Calculated properties

Task: estimate the PBE+D3(BJ) result for trigonal WTaSe₂S₂ (P3m1) (4 + 4 superlattice).
Answer: V/N 19.3 Å3/atom

Task: estimate the PET-OMat-S (machine-learned potential) result for orthorhombic PtNi₂Si (Pmm2).
Answer: Debye temperature from elastic wave velocities 258.5 K